DFT results

B_{F} in rutile F2Mg was studied in HSE06 hybrid DFT (remark: this charge state isn't settled), where its closest boron–fluorine distance, charge state +4 equals 1.37 Å, its distance of the B atom from the lattice site, charge +4 equals 1.76 Å, its closest boron–fluorine distance, charge state +2 equals 1.48 Å, its distance of the B atom from the lattice site, charge +2 equals 1.66 Å, its closest boron–magnesium distance, charge state -1 equals 2.16 Å and its distance of the B atom from the lattice site, charge -1 equals 0.55 Å.